Computed values

| Compound | Space group | System | Theory | Remark | E − E(P63mc, form 1) [meV atom⁻¹] |
|---|---|---|---|---|---|
| moissanite-6H (carborundum) | - | relaxed from P63mc polymorph 2 | DFT-LDA | - | -0.30 |
| rock-salt HgS | Fm-3m | - | WC | doubtful: it includes the strain energy of another functional's geometry | 106.8 |
| zinc-blende ZnS | F-43m | - | PET-OMAD-S (machine-learned potential) | - | -1.04 |